DFT results

r²SCAN run on Fe3Cu2 (P-3m1, #164) (remark: doubtful: it includes the strain energy of another functional's geometry) finished: E_f = 0.50 eV/atom
r²SCAN run on Be4Hg3S6Se (R3m, #160) finished: E_f = -0.62 eV/atom